Computed values

With DFT (r2SCAN), we obtain for the (10-11) facet of Ag3O (P-31m) (Ag termination above O) a WF of 5.0 eV.

Calculations on MnGa (R-3m) with DFT (r2SCAN) yield a mean atomic volume of 15 Å3/atom.

With r2SCAN+U, we obtain for the (01-1) facet of W2O2(PO4)(P2O7) (P-1) (O termination above O (out of 3 O), WOP, O, 2 O (out of 3 O) and O) a magnetization integrated within the sphere around each topmost W atom of 0.32 μ_B.

With hybrid DFT (HSE06), we obtain for the (101) facet of ZrP2S6 (P42/m) (2 S termination above S, from the bulk band edges) a VBM depth below vacuum of 6.8 eV.

Calculations on Mg on Ga's site in CuGa3As2Se2 (P-4m2) (site 2f at 0.5 0.5 0.25, in the growth that favours it most) with r2SCAN with HSE06 band edges yield a charge-state 0 formation energy (E_F at the VB maximum) of 1.14 eV and a charge-state -1 formation energy (E_F at the VB maximum) of 1.19 eV.

Calculations on gallium(II) telluride (P63/mmc) with hybrid DFT (HSE06) yield a theoretical monolayer bandgap E_g of 2.24 eV.

With DFT (r2SCAN), we obtain for the (001) surface of CaBi2O4 (C2/m) (ending in O over Bi) a shift of the outer O atoms toward the vacuum, relative to the slab midplane of -0.01 Å.

With r2SCAN+rVV10, we obtain for Ti2TeSe3 (Pm) an exfoliation energy of 20.8 meV Å⁻², an exfoliation energy of 78 meV atom⁻¹, a Fermi-level DOS of the isolated layer of 0.27 per eV per atom, a VB–CB overlap (monolayer) of 0.42 eV and an electrostatic potential step across the monolayer of 0.10 eV.